Q: What does r²SCAN give for CoOsP [#62] (remark: the magnetic order is undecided)?
A: The total magnetic moment per atom is 0.00 μ_B/atom.

Task: estimate the r2SCAN+U result for CaNiP2O7 [#14].
Answer: calculated density 3.46 g cm⁻³ and energy relative to competing phases 6 meV/atom

Q: What does PBEsol give for Cu2WMoO8 [#2]?
A: The mean atomic volume is 11.1 A^3/atom.

Task: estimate the evGW0 from r2SCAN result for Cs4Ni2Te5S [Pm].
Answer: lowest direct quasiparticle bandgap at the evGW₀ level 1.22 eV